We ran r2SCAN on S substituting for Ni at the metastable form of the coincidence interface of NiAl(110) with N-terminated wurtzite AlN(000-1) (area per solute 0.93 nm², supercell with 8:11 surface cells, rotation angle 12.4°, in-plane strains in AlN of 3.7% and -2.7%) (remark: not checked against measurements; an idealized interface, with no sites tried inside the AlN; the clean interface may be only metastable; a lower, rearranged form isn't counted) and found that its solute binding energy at the most stable site relative to a substitutional site in bulk NiAl, negative if bound is -2.87 eV.

We ran transition-state theory on optB88-vdW//r2SCAN+rVV10 on bis(cyclopentadienyl)dimethylhafnium adsorbed on a full inhibitor layer of trimethoxy(propyl)silane (bound by Si(nPr)(OMe)3 + H* → SiC5H13O2* + CH4O; 2.8 per nm²), less one molecule per cell, on a-SiO2 with an OH site density of 4.1 sites/nm² (supercell area of 1.45 nm²) (remark: not checked against measurements; one patch of a glass that a learned potential made; the slab has a lower form; with estimated vibrations) and found that its Arrhenius desorption activation energy of the intact molecule at 250 °C is 0.96 eV, its common logarithm of k_des in s⁻¹ for the molecularly adsorbed species leaving intact at 150 °C is 6.4, its common logarithm of k_des in s⁻¹ for the molecularly adsorbed species leaving intact at 250 °C is 8.6 and its common logarithm of k_des in s⁻¹ for the molecularly adsorbed species leaving intact at 350 °C is 10.1.

We ran r2SCAN on Co at the Σ13 (320) symmetric tilt grain boundary about [001] in fcc Cu (one impurity atom per 0.69 nm²) (remark: not checked against measurements) and found that its ΔE_seg,FS from substitutional bulk Cu, solute in as-cleaved position, negative if bound is 0.24 eV.

When a Zn atom (bonded to 4 O; 2.45 Å from the defect) at interstitial H (charge -1; as a hydroxyl; nearest metals Zn at 2.4 Å, Zn at 2.4 Å, Zn at 2.6 Å, In at 2.6 Å and In at 2.7 Å) in amorphous In-Ga-Zn oxide (In:Ga:Zn = 3:1:2) is calculated with r2SCAN (remark: such values missed their lab check; a learned potential made the glass; it may ionize in a larger cell; metals trap two of the electrons, and in HSE06 such forms are almost never as stable as charge +1; the sign means little, as η is near 1), the C_Q(⁶⁷Zn) is 22.3 MHz and the EFG asymmetry parameter η is 0.90.

When an O atom (neighbours Ga at 1.82 Å (which has 4 O), In at 2.07 Å (4 O), In at 2.20 Å (5 O); 2.48 Å from the defect) at interstitial H (charge -1; as H on metal; nearest metals In at 2.0 Å, In at 2.0 Å, Zn at 2.4 Å, Zn at 2.9 Å and In at 3.1 Å) in low-density non-crystalline InGaZnO4 (mass density 5.53 g/cm³) is calculated with HSE06 on r2SCAN geometries (remark: such values missed their lab check; a learned potential made the glass; usually not the lowest form at this charge), the electric quadrupole coupling constant C_Q of the O-17 nucleus is 6.15 MHz and the EFG asymmetry parameter η is 0.13.

We ran RPBE//rev-vdW-DF2 on NH on Si-terminated hexagonal MoSi2(10-11) (remark: the same calculation in rev-vdW-DF2 missed its lab check) and found that its formation energy relative to NH3(g) and H2(g) is -0.18 eV.

We ran r2SCAN + Boltzmann transport on face-centred cubic rhodium (110) with 8.2 × 10¹⁸ oxygen atoms per m², deposited randomly and annealed (average of 2 samples, 123 Å² surface supercell) (remark: this method missed its lab check) and found that its diffuse scattering fraction 1 - p (0 for specular scattering) is 0.893, its current-direction-averaged slope of film resistivity versus inverse thickness per surface, thick-film limit is 5.33 μΩ cm nm, its resistivity increase due to surface scattering times film thickness, per surface, for thick films carrying current along [1-10] is 3.86 μΩ cm nm and its resistivity increase due to surface scattering times film thickness, per surface, for thick films carrying current along [001] is 6.81 μΩ cm nm.

We ran LAK on r2SCAN geometries on a Ga atom (neighbours O at 1.87, 1.91, 1.91 and 2.01 Å; H at 1.72 Å; nearest metal Ga at 2.86 Å; 1.72 Å from the defect) at an O vacancy holding one H (charge -1; as H on metal; the missing O was bonded to 3 Ga; nearest metals Ga at 1.8 Å, Ga at 1.9 Å, Ga at 2.4 Å, Ga at 3.3 Å and Ga at 3.6 Å) in amorphous Ga2O3 (remark: such values missed their lab check; a learned potential made the glass; metals trap two of the electrons, and in HSE06 such forms are almost never as stable as charge +1) and found that its C_Q(⁷¹Ga) is -15.1 MHz and its EFG asymmetry parameter η is 0.82.